Simulation summary

Crystal	Case	Method	Remark	Co 2p3/2 CLS relative to the substrate component [eV]
pristine Co(0001)	surface Co atom (bonded to 9 Co, and to S of the adsorbate; 0.1 Å above the adsorbate-free surface's top heavy atom; one of 2 alike) beside reacted MeSH (split into CH3S (on Co) and H (on Co)), coverage = 1.19/nm2	RPBE ΔSCF on r2SCAN+rVV10 geometries	its lab check passed, but had no case like this; other products may be lower; about the mean of a spin-split line	-0.13
clean CoSi2(111) surface with Si–Co–Si trilayer termination	surface Co atom (bonded to 7 Si, and to 2 C of the adsorbate; 0.4 Å below the adsorbate-free surface's top heavy atom; one of 3 alike) beside intact adsorbed benzene, coverage = 0.91/nm2	RPBE ΔSCF on r2SCAN+rVV10 geometries	its lab check passed, but had no case like this	0.08